At the MS-B86bl level, a (010)-oriented surface of As1 Ga2 P1 (P2_1/m, monoclinic) (9.8 Å thick) (remark: doubtful: it includes the strain energy of another functional's geometry) shows a γ_surf of 0.69 J m⁻². According to PET-OMat-S (machine-learned potential), a (11-20)-oriented surface of Br2 I1 Na1 (P6_3/mmc, hexagonal) (11.5 Å thick) has a γ_surf of 0.07 J m⁻². At the rev-vdW-DF2 level, a (110)-oriented surface of Ga1 In1 La2 (Fm-3m, cubic) (8.1 Å thick) (remark: doubtful: it includes the strain energy of another functional's geometry) shows a γ_surf of 0.98 J m⁻². At the hybrid DFT (HSE06) level, a (0001)-oriented surface of Ni3Ti-type TiPt3 (15.7 Å thick) (remark: doubtful: it includes the strain energy of another functional's geometry) shows a γ_surf of 2.06 J m⁻². According to hybrid DFT (HSE06), a (110)-oriented surface of Au3 Pt1 (P4/mmm, tetragonal) (8.1 Å thick) (remark: doubtful: it includes the strain energy of another functional's geometry) has a γ_surf of 1.18 J m⁻². According to PET-OMAD-S (machine-learned potential), a (010)-oriented surface of Ag5 Au7 (C2/m, monoclinic) (13.0 Å thick) has a γ_surf of 1.26 J m⁻². According to DFT (r2SCAN), a (010)-oriented surface of Al4 Au1 Ba2 Pt1 (Amm2, orthorhombic) (8.5 Å thick) has a γ_surf of 1.07 J m⁻². According to hybrid DFT (HSE06), a (10-11)-oriented surface of Cd1 Co2 F6 (P-31m, trigonal) (13.2 Å thick) has a γ_surf of 0.45 J m⁻².